DFT results

| Compound | Symmetry | System | Theory | Result | measured |
|---|---|---|---|---|---|
| SnSSe | P3m1 | P substituting for S (site 1 of 2), 1 in 8 | PBE+D3(BJ) | lattice constant a 3.782 Å; lattice constant c 11.37 Å; mean distance from the doped site to its 3 nearest neighbours 2.608 Å; change in volume per atom -2.592 % | - |
| GaAl3P2As2 | Pm | - | r2SCAN | lattice constant a 6.820 Å; lattice constant b 3.939 Å; lattice constant c 6.822 Å; β of the conventional cell 109.4 ° | - |
| Li2VAlO4 | - | film with its surfaces parallel to the (100) planes, ≈10-Å-thick layer, indices in the ordered crystal's lattice basis | PBEsol | lattice constant a 5.899 Å; lattice constant b 6.510 Å; mean distance to the nearest neighbour 1.853 Å; height between the outermost atoms 8.354 Å | - |
| Ge2TeSSe2 | - | 2D sheet | PBE | lattice constant a 7.360 Å; lattice constant b 12.42 Å; height between the outermost atoms 3.606 Å | - |
| Na2AgCuO4 | Pm | under +0.5% of biaxial strain in the (100) plane (on the ordered crystal's own axes) | PBE | lattice constant a 3.756 Å; lattice constant b 5.658 Å; lattice constant c 5.906 Å | - |
| TiSn2S6 | - | Sb substituting for Sn in a sheet, 1 in 6 | PBE | lattice constant a 3.606 Å; lattice constant b 19.03 Å; height between the outermost atoms 3.005 Å; mean distance from the doped site to its 6 nearest neighbours 2.584 Å; change in area per atom 0.269 % | - |
| Bi3SbTe6 | P1 | tellurium-site phosphorus (site 1 of 6), 1 in every 18 substituted | PBE+D3(BJ) | lattice constant a 4.343 Å; lattice constant b 7.443 Å; lattice constant c 10.31 Å; mean distance from the doped site to its 3 nearest neighbours 2.745 Å; change in volume per atom -2.603 % | - |
| PdSe2 | Pa-3 | - | PBEsol | lattice constant a 6.155 Å; density 7.530 g/cm³; mean distance to the nearest neighbour 2.487 Å; shortest distance between two atoms 2.444 Å | PdSe2 (distorted pyrite-type orthorhombic, Pbca): density 6.77 g/cm³ |
| CaCd2P2 | P-3m1 | phosphorus-site tin, 1 in every 12 substituted | PBEsol | lattice constant a 4.273 Å; lattice constant c 6.986 Å; mean distance from the doped site to its 7 nearest neighbours 2.900 Å; change in volume per atom 2.149 % | - |
| Pb5Zr3Ti2O15 | Cm | lead-site aluminum (site 3 of 5), 1 in every 5 substituted | PBEsol | lattice constant a 17.22 Å; lattice constant b 5.711 Å; lattice constant c 7.152 Å; mean distance from the doped site to its 3 nearest neighbours 1.851 Å; change in volume per atom -0.635 % | - |
| ordered Ge0.1Si0.9 | I-4 | germanium-site arsenic, 1 in every 4 substituted | PBEsol | lattice constant a 8.634 Å; lattice constant c 5.451 Å; mean distance from the doped site to its 4 nearest neighbours 2.433 Å; change in volume per atom -0.288 % | - |
| In2CTe | R3m | tellurium-site chlorine, 1 in every 7 substituted | PBEsol | lattice constant a 3.910 Å; lattice constant c 21.86 Å; mean distance from the doped site to its 4 nearest neighbours 2.889 Å; change in volume per atom -1.097 % | - |